Calculated properties

Crystal & System & Theory & Remark & C 1s core ionization energy (relative to the vacuum level of the surface with no adsorbate, calibrated using one experimental peak) [eV] \\
\hline
α-cristobalite SiO$_{2}$(101) surface with 2.4 OSi(CH3)3 and 2.4 OH groups per nm² & C atom (in a molecule with no bond to the surface; bonded to 3 C and Hf; one of 2 alike) of intact adsorbed Hf(MeCp)2Me(OMe), 0.61 nm⁻² coverage & r2SCAN ΔSCF on r2SCAN+rVV10 geometries & its lab check passed, but had no case like this; one of several forms of this termination & 289.10 \\